DFT results

Crystal & System & Method & Remark & Energy relative to AbC AccA stacking [meV per unit cell] & Vertical distance between the nearest atomic planes of adjacent layers [angstrom] & ΔV (top vacuum − bottom vacuum) [mV] \\
\hline
bilayer of GaSe-type Ga2SSe (Se-Ga-Ga-S from the bottom) on PtSe2 with its upper layer shifted 1/6 of the cell's long diagonal from AbC CbbC stacking & site letters ordered from the bottom, upper-case letters for anions, strained to a shared in-plane lattice, AbC AccA configuration at 1/3 & r2SCAN+rVV10 & not checked against measurements & 46.00 & 3.605 & -112.5 \\